Within LAK on r2SCAN geometries, a Ga atom (with a share of the trapped electrons; neighbours O at 1.84, 1.93 and 1.95 Å; nearest metal Zn at 2.34 Å; 1.53 Å from the defect) at an O vacancy (charge 0; the missing O was bonded to 1 Ga and 2 Zn; nearest metals Ga at 1.5 Å, Zn at 1.6 Å, Zn at 2.6 Å, Ga at 2.9 Å and Zn at 3.7 Å) in amorphous indium gallium zinc oxide with an atomic ratio of In:Ga:Zn = 1:3:6 (remark: such values missed their lab check; a learned potential made the glass; includes a lasting rearrangement of the glass) is found to have a ⁷¹Ga quadrupolar coupling constant C_Q of -32.0 MHz and an EFG asymmetry parameter η of 0.21.
An Al interstitial in orthorhombic Al₂Ti (Cmmm, #65) (with lattice parameters ordered a < b) was studied in RPBE + transition-state theory with r2SCAN vibrations (remark: the same calculation in r2SCAN missed its lab check on diffusion in compounds; the barrier is too low for transition-state theory), where its base-10 logarithm of the c-axis defect diffusivity in cm²/s at 300 °C equals -3.1.
Within r2SCAN meta-GGA, a Ga atom (bonded to 4 O; 3.45 Å from the defect) at an O vacancy holding one H (charge +1; as H on metal; the missing O was bonded to 1 Ga and 2 Zn; nearest metals Ga at 1.7 Å, Zn at 1.8 Å, Zn at 2.4 Å, Zn at 3.3 Å and Zn at 3.4 Å) in a-InGaZnO₄ (low density, 5.53 g/cc) (remark: such values missed their lab check; a learned potential made the glass) is found to have a ⁷¹Ga quadrupolar coupling constant C_Q of 19.2 MHz and an EFG asymmetry parameter η of 0.71.
The Co interstitial in 4H-SiC (P6₃mc, #186) (4H polytype, charge +1, spin 1, about C3v symmetry, nucleus: Co with 6 C at 2.12 to 2.29 Å and 6 Si at 2.12 to 2.53 Å, part of the defect and with the most spin) was studied in HSE06 hybrid DFT (remark: transition-metal guests' couplings missed their lab check; the orbital term is left out, and may be large), where its ⁵⁹Co Fermi contact coupling constant equals -147 MHz and its b(⁵⁹Co) (defined by A∥ = a + 2b) equals -3.12 MHz.
Within PBEsol on r2SCAN geometries, the (111) ISF in fcc Cu₀.₉₁₇Pt₀.₀₈₃ solid solution with random site occupancy (no segregation) (remark: the same calculation in r2SCAN missed its lab check) is found to have a stacking-fault energy γSF of 61.1 mJ/m².
the gas-phase reaction Sn(OH) → Sn + OH was studied in PBE0-D3(BJ), where its initial-state Sn-O bond length for the ligand that is lost equals 1.985 Å, its Σ(Wiberg-Mayer bond orders) to the leaving ligand equals 0.94, its k_rel (relaxed force constant) of the bond undergoing dissociation equals 295 N/m, its q_Bader(leaving ligand) in the reactant equals -0.65 e and its electronic dissociation energy to unrelaxed fragments equals 373 kJ/mol.
Ga-site vanadium in 3C-GaP (charge q = 0, 2S = 2, n_def = 1×10²⁰ cm⁻³) was studied in r2SCAN + T-matrix and Boltzmann transport (remark: this method missed its lab check; leaves out scattering by the defect's spin or reorientation), where its lattice thermal conductivity κL at 300 K in the mass-only approximation for defect scattering equals 94.6 W/mK and its lattice thermal conductivity at 300 K with defect scattering from force-constant changes only equals 70.4 W/mK.
Within r2SCAN meta-GGA, nitrogen trapped by the aluminum vacancy in cubic OsAl (Pm3̄m, #221) (N with 2 Al and 3 Os neighbors, one Os leaving its site to form the antisite Os_Al) is found to have a nearest N–Al separation of 1.81 Å, a nearest N–Os separation of 2.09 Å, a d(N–nearest occupied ideal Al site) of 1.49 Å and a distance from N to the nearest Os vacancy of 2.2 Å.